Calculations on the removal of one surface atom as SiF4(g) on α-quartz SiO<sub>2</sub>(0001) with 9.7 F per nm², after replacing 2.8 O per nm² by 2 F each (1.44 nm² cell) with rev-vdW-DF2//r²SCAN+rVV10 (remark: not checked against measurements; an upper bound) yield a removal energy at the easiest site found, with any ligands taken from the surface of 1.60 eV.